We ran GAM on Fe4Co3NiPt4 (Imm2) (remark: doubtful: it includes the strain energy of another functional's geometry) and found that its formation energy referenced to the P63/mmc phases of FeCoPt and FeNiPt is 0.433 meV per atom.